Computed values

Ba2 Hf1 Mn1 O6 (space group Fm-3m) / PET-OMat-S (machine-learned potential) (remark: not the ground state; without LO-TO splitting) / top zone-centre optical mode: 695 cm^-1
beta-elemental tin, under uniaxial strain of +1% in the [100] direction / optB88-vdW (remark: without LO-TO splitting) / top zone-centre optical mode: 103 cm^-1; vs experiment: Sn (β-Sn, I41/amd): highest zone-centre phonon 126.6 cm⁻¹ (Γ5 mode, zero-pressure value of fit to pressure data, Raman spectroscopy)
tellurium disulfide (space group C2) / r2SCAN+D3(BJ) (remark: doubtful: it relaxed to a cell whose proportions differ from the given one's by over 8%; without LO-TO splitting) / top zone-centre optical mode: 417 cm^-1
Co1 Ni1 Ta4 (space group I422) / HSE06 (remark: without LO-TO splitting) / top zone-centre optical mode: 339 cm^-1